Computed values

the Pm-3m HoHg(110)/Ama2 Sr2GeSe4(100) interface, fit 2 was studied in r2SCAN+rVV10 with HSE06 band edges (remark: this method failed a lab check: a barrier's change between two metals on one substrate; 4f levels left out), where its n-type barrier height equals 0.797 eV and its p-type barrier height equals 1.84 eV.
Within r2SCAN+rVV10 with HSE06 band edges, the P6_3/mmc NbSe2(0001)/I4/mcm CsN3(112) interface (remark: this method failed a lab check: a barrier's change between two metals on one substrate) is found to have an n-type barrier height of 4.84 eV and a p-type barrier height of 0.565 eV.